Computed values

formula	symmetry	system	functional	remark	result
TiP$_{4}$	C2/m	in the VP$_{4}$ lattice	PBEsol	-	bulk resistivity at room temperature 18 μΩ·cm
MnPt3Ga2	P-3m1	-	PBEsol	not the ground state; without LO-TO splitting	highest optical phonon frequency at Γ 227 cm-1
In2AlBAs4	Amm2	at 4 GPa	r2SCAN	-	cell length a 3.913 Å; unit-cell edge length b 7.850 Å; c-axis lattice parameter 11.39 Å; crystal density 5.383 g/cc; mean distance to the closest neighbouring atom 2.296 Å; minimum first-shell coordination distance d$_{min}$ of B 2.117 Å
Sn$_{2}$TiS$_{2}$Se$_{4}$	P-3m1	-	r2SCAN+D3(BJ)	-	harmonic mean of the directional hole effective masses 0.495 m₀